| compound | symmetry | system | functional | density of states within about 0.4 eV of the Fermi level [states/eV per atom] |
|---|---|---|---|---|
| Sn4As3 | R-3m | P substituting for As (site 2 of 2), 8.33% P | SCAN | 0.319 |